TiBr2* + H* → TiBr* + HBr* on Si/Ti-terminated C54-type TiSi2(131) (a < b < c setting) | optB88-vdW//rev-vdW-DF2 (remark: the same calculation in rev-vdW-DF2 missed its lab check; no saddle, and the path may rise further) | E_a along the proposed path (from separately adsorbed reactants): 2.75 eV
bare wurtzite ZnO(10-10), reaction ZnEt* → Zn* + Et* (further dissociation; following ZnEt2 → ZnEt* + Et*; the grafted Zn is bonded to one O of the surface), 1.34 nm² cell | r2SCAN+rVV10 (remark: not checked against measurements) | E_rxn: 2.13 eV | ΔE_r (product at best site found): 1.26 eV
unsaturated bond on a Ga atom bonded to three N atoms, close to the interface of SiO2 on the polar faces of Al0.25Ga0.75N, 0.6 Å into the Al0.25Ga0.75N from interface 1, the metal face, (0001), of Al0.25Ga0.75N against SiO2, total charge 0, reaction: among the atoms of Ga-H + HF, a step that breaks Ga-H and F-H and forms Al-F and H-H | r2SCAN+rVV10 (remark: one path at one site in one model; an end point may not be fully relaxed; the path dips below its start; not checked against measurements) | E_IS − [E(neutral passivated site) + E(HF, gas)]: -0.85 eV
CHOH on CO-precovered Ru(10-15) (8.9 CO/nm²), A = 1.35 nm² | rev-vdW-DF2 (remark: the search may have missed a lower arrangement of the layer) | nearest-neighbour C_ads–Ru_surf distance: 2.08 Å | nearest-neighbour O_ads–Ru_surf distance: 2.22 Å | d(C–H) in the adsorbate: 1.10 Å | d(C–O) in the adsorbate: 1.41 Å | d(O–H) in the adsorbate: 0.99 Å
wurtzite AlN [P63mc], Ga on Al's site next to Mg on Al's site, charge 0, spin 1/2, about Cs symmetry, nucleus: Al with 4 N at 1.88 to 1.89 Å, 2.89 Å from the atom with the most spin | HSE (remark: the isotropic part lacks core polarization) | isotropic ²⁷Al HFCC: 4.28 MHz | ²⁷Al anisotropic hyperfine constant b (A∥ = a + 2b): 0.42 MHz
a-SiO2 bearing 4.1 Si–CH3 groups per nm², recoil ejection of Si(CH3) from the surface, 30.63 eV kick of the Si(CH3) group as a whole away from the surface along its normal, attached through 3 Si-O bonds, Si 2.25 Å below the topmost atom, 1.45 nm² cell at 0 K, one trajectory, fragment = kicked atoms with any co-departing ligands, minus dropped ones | r2SCAN molecular dynamics (remark: a learned potential made the glass) | kinetic energy associated with the fragment's normal velocity at 4.61 fs: 28.52 eV | kinetic energy associated with the fragment's normal velocity at 9.22 fs: 24.79 eV | kinetic energy associated with the fragment's normal velocity at 13.86 fs: 20.56 eV | kinetic energy associated with the fragment's normal velocity at 19.49 fs: 16.38 eV | kinetic energy associated with the fragment's normal velocity at 25.76 fs: 12.42 eV | kinetic energy associated with the fragment's normal velocity at 33.51 fs: 8.45 eV
germanium and cerium co-doped tetragonal-phase ZrO2 (P42/nmc), at 6.25% and 6.25% of cation sites, respectively, zero pressure, one Zr28Ge2Ce2O64 SQS | HSE (remark: not checked against measurements) | theoretical E_g (counting any defect levels): 4.2 eV
CH3CHCHC(CH3)O adsorbed on Al-terminated NiAl(100) | r2SCAN+rVV10//rev-vdW-DF2 (remark: the same calculation in rev-vdW-DF2 missed its lab check on binding energies) | Gibbs adsorption energy within the harmonic approximation at 200 °C and 10 Pa: -2.18 eV | Gibbs adsorption energy within the harmonic approximation at 300 °C and 10 Pa: -1.88 eV | Gibbs adsorption energy within the harmonic approximation at 400 °C and 10 Pa: -1.58 eV
pair of In2S3 monolayers isostructural with α-In2Se3 and stacked as AbBcA (lower, fourfold side down) and BaCcB (upper, fourfold side up), +4% in-plane biaxial strain, sites labeled bottom to top, uppercase for anions and lowercase for cations | r2SCAN+rVV10 (remark: not checked against measurements) | vacuum-aligned VBM (upper-side vacuum as zero, at 0.44 of the Γ-to-K path): -5.593 eV | VBM weight on layer 1 from the bottom: 49 % | VBM weight on layer 2 from the bottom: 51 % | E_CBM(Γ) − E_vac (top side): -4.698 eV | fraction of the CBM state localized on layer 1 from the bottom: 57 % | fraction of the CBM state localized on layer 2 from the bottom: 43 %
amorphous InGaO_x (In/Ga = 1/5), O atom (bonded to 1 In and 2 Ga; 2.85 Å from the defect) (the lower in coupling of 2 such) at an O vacancy holding two H (charge +2; as one H on metal and a hydroxyl; the missing O was bonded to 3 Ga; nearest metals Ga at 1.9 Å, Ga at 1.9 Å, Ga at 3.1 Å, Ga at 3.8 Å and Ga at 3.9 Å) | LAK on r2SCAN geometries (remark: such values missed their lab check; a learned potential made the glass) | nuclear quadrupole coupling constant C_Q of ¹⁷O: 4.57 MHz
reaction in which H2SO5 oxidizes the Si-Si bond of the silicon model cluster SiF3-SiH3 in water, stepwise oxidation mechanism, with 3 additional explicit waters, etchant as a preformed complex at 1 M | PBE0-D3(BJ)/SMD//B3LYP-D4 (remark: this method missed its lab check; in ωB97M-V/SMD it lies below a neighboring minimum, so is no barrier from that side) | ΔG‡(TS1) vs. separated reactants (Si–O formation + H transfer, 25 °C): 56.7 kJ mol⁻¹
C on N's site with added H near the interface of Al2O3 on GaN(0001), 1.5 Å from the Al2O3/Ga-face GaN(0001) interface (interface 1), on the GaN side | HSE (remark: one site in one model; includes a wider rearrangement of the stack; its depth differs with its charge; not checked against measurements) | dissociation energy for release of a free H atom, defect charge q = +4 in both initial and final states: 3.32 eV | dissociation energy for release of a free H atom, defect charge q = +3 in both initial and final states: 2.69 eV | dissociation energy for release of a free H atom, defect charge q = +2 in both initial and final states: 2.70 eV
HfO2 [Pca21], Y on Hf's site next to interstitial H, charge -2, C1 symmetry | RPBE at r2SCAN's lattice | ⟨d(H–Hf)⟩ (defect H, 2 neighbors, 96-site cell, 1 k-point): 2.023 Å
Ge, bismuth at a substitutional site paired with carbon at a substitutional site (Bi_Ge–C_Ge), at the measured lattice, charge -1, C3v symmetry, local vibrational mode: the 2nd highest of 2 | r²SCAN (remark: the structure may be metastable in r2SCAN; may depend on the cell's size and k-points) | ¹²C→¹³C isotope shift of the harmonic frequency for the defect's C atom: -2.5 1/cm
(10-14) facet of NiCl2, ligand transfer Cl* + BBr3 → Br* + BClBr2, which hands Br to a top Ni atom (originally bonded to 5 Cl), cell area 1.44 nm² | r2SCAN+rVV10 | new Br–Ni bond length in the product: 2.43 Å
bare Si(100) in the p(2×2) buckled-dimer reconstruction, Cl atom (bonded to Mo) of intact adsorbed MoO2Cl2, θ = 0.85 nm⁻² | r2SCAN on r2SCAN+rVV10 geometries (remark: at best metastable, as a reacted form is lower; less sure, as electrons probably drifted into a level that the hole pulls down) | Q_Bader of Cl (final state, incl. core-hole charge): 0.10 e | change in adsorbate Bader electron population from the ground state to the core-hole state (overestimates electron transfer): 0.50